DFT results

Formula & Space group & System & Theory & Result \\
\hline
Pt₃PdCa₂ & R3̄m & - & DFT-LDA & density of states N(E) averaged over approximately EF ± 0.4 eV 0.570 states/eV per atom \\
TiHfSi & P4/nmm & uniaxially strained by +2.4% along [110] & GGA-PBEsol & mean atomic volume 17.0 Å³ per atom \\
Ti₃C₂ & C2/m & - & r²SCAN & unit cell dimension a 5.309 angstrom; length of lattice vector b 9.179 angstrom; unit cell dimension c 5.288 angstrom; crystallographic density Dx 4.592 g/cm³; mean nearest-neighbor separation 2.096 angstrom; β angle of the conventional unit cell 109.8 ° \\
MgHf2O5 & Cmcm & - & GGA-PBEsol & Debye temperature (elastic) 421.7 K \\